DFT results

With r2SCAN+rVV10, we obtain for CuZnO2 (P4mm) a V/N of 11.4 Å^3/atom.